formula; case; theory; defect's donor level, below the conduction-band bottom [eV]; defect's deepest level, from the nearer band edge [eV]
alpha-quartz-type GaAsO₄; vacancy on the oxygen sublattice; r2SCAN, against HSE06's band edges; 2.95; 2.46